First-principles data

compound; space group; system; method; WF [eV]
Co5Pt; Cmmm; (111) slab; r²SCAN; 4.6
TiWC2; R-3m; (10-14) slab; r²SCAN; 3.8
Mg3Rh4Al; I41/amd; (102) slab; r²SCAN; 4.4
La5Pd4S; Immm; (121) slab; PBEsol; 3.0
Y2InSi2; P4/mbm; (210) slab; r²SCAN; 4.0
ErWB4; Pbam; (100) slab; r²SCAN; 4.4
DyMg2S3; P-3m1; (10-12) slab; r2SCAN+rVV10; 2.5
Ni2Ge; P-62m; (10-11) surface, no spin; r²SCAN; 4.6